DFT results

* clean Ru(0001), H2O adsorbed on a full inhibitor layer of N,N-dimethylaniline (bound by PhNMe2 → C8H10N* + ½ H2; 1.9 per nm²), in-plane cell area 1.57 nm²: rev-vdW-DF2//r²SCAN+rVV10 (remark: r2SCAN+rVV10 missed its lab check on layers' densities and losses) E_ads of the molecule (negative = bound) -0.38 eV
* clean Cu(111), reaction Mo(C6H6)2 → C12H11Mo* + H* (by C-H scission), in-plane cell area 0.88 nm²: r²SCAN+rVV10 C–H separation at the saddle point for the bond that breaks 1.55 Å, lower limit on the imaginary-mode wavenumber at the TS 739 cm-1, zero-point energy difference between the transition state and the separated reactants -0.21 eV
* clean TiN(100) surface, reaction Mn(EtCp)2 → Mn(EtCp)* + EtCp* (Mn(EtCp)2 = bis(ethylcyclopentadienyl)manganese), surface cell area 1.16 nm², p = 10 Pa: transition-state theory on r²SCAN+rVV10 (remark: this method missed its lab check on sticking probabilities; a higher saddle may lie on the way; a lower path may exist; a structure isn't fully relaxed; crowded by its periodic images; the adsorbed molecule has a nearly broken bond) Arrhenius activation energy referenced to the adsorbed state at 250 °C 0.03 eV, log10(ν / s⁻¹) of the reaction out of the adsorbed state at 250 °C 12.3, log10 k_fwd (k_fwd in s⁻¹, adsorbed reactant) at 250 °C 11.9
* aminated monoclinic HfO2(001), with 3.8 bridging NH2 and 3.8 bridging OH per nm², reaction N-H* + MoO2Cl2 → N-MoO2Cl* + HCl at a full inhibitor layer of aniline (bound by aniline + NH2* → C6H6N* + NH3; 3.8 per nm²), less one molecule per cell,, 1.06 nm² cell, gas at 10 Pa: transition-state theory on HSE06-D3(BJ)//r²SCAN+rVV10 (remark: not checked against measurements; an unconfirmed saddle; the slab has a lower form; with estimated vibrations) Arrhenius activation energy referenced to the adsorbed state at 400 °C 0.96 eV, log10 k_fwd (k_fwd in s⁻¹, adsorbed reactant) at 400 °C 6.0, log10(k_−1/s⁻¹) for the reverse step at 400 °C 9.0, base-10 logarithm of the reactive sticking coefficient, 400 °C -0.5
* amorphous SiO₂ with 4.1 OH/nm², reaction O-H* + Ru(tmm)(CO)3 → O-Ru(CO)3(tmm·H)* (Ru(tmm)(CO)3 = tricarbonyl(trimethylenemethane)ruthenium) at a full inhibitor layer of benzoic acid (bound by PhCOOH + OH* → C7H5O2* + H2O; 3.4 per nm²), less one molecule per cell,, in-plane cell area 1.45 nm²: HSE06-D3(BJ)//r²SCAN+rVV10 (remark: not checked against measurements; one patch of a glass that a learned potential made; the slab has a lower form) E_TS − E(separated reactants) 1.29 eV, ΔE‡ (from the adsorbed state) 2.16 eV, ΔE_TS = E_TS(with inhibitor) − E_TS(without inhibitor), best site on each surface 1.17 eV, energy change of reaction from isolated reactants to adsorbed products 0.70 eV
* bare W(110), reaction Hf(NMe2)4 → C8H23HfN4* + H* (by C-H scission; Hf(NMe2)4 = tetrakis(dimethylamido)hafnium) at a full inhibitor layer of 1-octanethiol (bound by OctSH → C8H17S* + ½ H2; 6.1 per nm²), 1.48 nm² cell: optB88-vdW//r²SCAN+rVV10 (remark: not checked against measurements; from a constrained structure, not a true saddle) E_TS − E(separated reactants) 11.93 eV, ΔE‡ (from the adsorbed state) 12.62 eV, ΔE_TS = E_TS(with inhibitor) − E_TS(without inhibitor), best site on each surface 14.85 eV
* a-Si₃N₄ with 4.3 NH₂/nm² and 4.3 NH/nm², reaction N-H* + Ru(tmm)(CO)3 → N-Ru(CO)3(tmm·H)* (Ru(tmm)(CO)3 = tricarbonyl(trimethylenemethane)ruthenium) at a full inhibitor layer of octylphosphonic acid (bound by OctPO3H2 + NH2* → PC8H18O3* + NH3; 4.3 per nm²), less one molecule per cell,, in-plane cell area 1.16 nm²: HSE06-D3(BJ)//r²SCAN+rVV10 (remark: not checked against measurements; a lower path may exist; energies may be too low, as the slab itself rearranged; from a constrained structure, not a true saddle; its edge-sharing tetrahedra may be unusually reactive; one patch of a glass that a learned potential made; the reference layer relaxed to a lower form; the slab has a lower form) E_TS − E(separated reactants) 5.28 eV, ΔE‡ (from the adsorbed state) 5.95 eV, ΔE_TS = E_TS(with inhibitor) − E_TS(without inhibitor), best site on each surface 4.93 eV
* amorphous Al₂O₃ with 7.2 OH/nm², reaction O-[C8H11O2Si]* + MoCl5 → O-MoCl4* + [C8H11O2Si]Cl at a full inhibitor layer of trimethoxy(phenyl)silane (bound by SiPh(OMe)3 + H* → SiC8H11O2* + CH4O; 1.8 per nm²), less one molecule per cell,, surface cell area 1.11 nm², p = 10 Pa: transition-state theory on optB88-vdW//r²SCAN+rVV10 (remark: not checked against measurements; an unconfirmed saddle; one patch of a glass that a learned potential made; the slab has a lower form; with estimated vibrations) log10 of the net turnover frequency in s⁻¹ at 250 °C, neglecting competing reactions 0.8, log10 of the net turnover frequency in s⁻¹ at 400 °C, neglecting competing reactions 2.2, log10 of the net turnover frequency in s⁻¹ at 550 °C, neglecting competing reactions 1.6
* amorphous MoO₃ surface bearing 4.1 OH groups per square nanometer, a model of the native oxide on Mo metal, reaction O-H* + Mo(MeCp)(CO)2(NO) → O-Mo(CO)2(NO)* + MeCpH (Mo(MeCp)(CO)2(NO) = dicarbonyl(methylcyclopentadienyl)(nitrosyl)molybdenum), surface cell area 1.46 nm², p = 10 Pa: transition-state theory on HSE06-D3(BJ)//r²SCAN+rVV10 (remark: r2SCAN+rVV10 missed its lab check on sticking probabilities; a higher saddle may lie on the way; a lower path may exist; a spin crossing wasn't calculated; one patch of a glass that a learned potential made; with estimated vibrations) log10 k_fwd (k_fwd in s⁻¹, adsorbed reactant) at 250 °C 0.8